First-principles data

At the PET-OMAD-S (machine-learned potential) level, Li5Cu3 (P4/mmm, no. 123) shows a minimum optical phonon frequency ω_min at the Γ point (imaginary modes negative) of 34.28 1/cm.
According to MACE-MPA-0 (machine-learned potential), SrMg2La (P4/mmm) has a minimum optical phonon frequency ω_min at the Γ point (imaginary modes negative) of 66.47 1/cm.
According to PET-OMAD-S (machine-learned potential), CuHg2GaS4 (I-4, no. 82) has a minimum optical phonon frequency ω_min at the Γ point (imaginary modes negative) of 35.38 1/cm.
According to r²SCAN, CuAgIn2Se2Te2 (P1, no. 1) has a minimum optical phonon frequency ω_min at the Γ point (imaginary modes negative) of 39.90 1/cm.
According to LDA, Ca2CdSe3 (Immm, no. 71) has a minimum optical phonon frequency ω_min at the Γ point (imaginary modes negative) of -61.78 1/cm.
At the GGA-PBEsol level, Sc2InGaO6 (P-3m1) (at 3 GPa) shows a minimum optical phonon frequency ω_min at the Γ point (imaginary modes negative) of 70.18 1/cm.
At the SevenNet-0 (machine-learned potential) level, Hf2PtNi (Amm2) shows a minimum optical phonon frequency ω_min at the Γ point (imaginary modes negative) of 66.47 1/cm.
At the r²SCAN level, BaTiTa2O8 (P-3m1) (on the lattice of BaTiV2O8) shows a minimum optical phonon frequency ω_min at the Γ point (imaginary modes negative) of -133.1 1/cm.